Calculated properties

PBEsol predicts that Rb2YScSe2S2 (P2/m) has a mean electronic relative permittivity of 5.795 and a long-wavelength refractive index (mean over directions) of 2.407.
PBEsol predicts that triclinic Mg<sub>2</sub>Zn<sub>3</sub>CdSe<sub>4</sub>Te<sub>2</sub> (P1) has a mean electronic relative permittivity of 6.904 and a long-wavelength refractive index (mean over directions) of 2.627.
PBEsol gives monoclinic KRbLaYTe<sub>4</sub> (P2/m) a mean electronic relative permittivity of 6.579 and a long-wavelength refractive index (mean over directions) of 2.565.
PBEsol predicts that Rb2LaAgI6 (P-3m1) (on the lattice of Cs2LaAgI6) has a mean electronic relative permittivity of 4.092, a long-wavelength refractive index (mean over directions) of 2.023 and a birefringence (extraordinary less ordinary index) of 0.044.